Computed values

C11H14Cl2O (P21); r2SCAN+rVV10; C46 -1.1 GPa
WNb2Se6 (C2/m); r2SCAN+rVV10; unscreened Drude plasma frequency ħω_p 1.69 eV; minimum unscreened plasma energy over polarizations 0.93 eV; lowest plasmon energy ħω_pl 21.05 eV; α_s (opaque sample) 61 %; visible transmittance T_vis at a film thickness of 10 nm 34 %; width of the hyperbolic frequency range 0.00 eV
CdAu5Li6 (Immm); r2SCAN; EFG V_zz (Cd) 1.66 ×10²¹ V/m²; Cd quadrupolar asymmetry parameter η_Q 0.85
ordered Zr0.5Ti1.5Ge (I4mm); r2SCAN; D(E_F) 0.55 per eV per atom
Sn3Ga2In3 (P-1); r2SCAN; atomic volume 25.7 Å3/atom
InAu3Ba (Cmcm); r2SCAN; CIELAB lightness L* 86; a* value -4; b* value 11; C* value in CIELAB color space 12
Ga3Pt4Y2Si (P-4m2); r2SCAN; width of the hyperbolic frequency range 0.00 eV; mean interband ε″ (800–2500 nm) 46
MnNiAsO6 (P-31c); r2SCAN+U; Ni 3d PDOS at E_F (states/eV/Ni atom) 0.31; Mn 3d PDOS at E_F (states/eV/Mn atom) 0.16; As 4s PDOS at E_F (states/eV/As atom) 0.001; As 4p PDOS at E_F (states/eV/As atom) 0.005; O 2p PDOS at E_F (states/eV/O atom) 0.48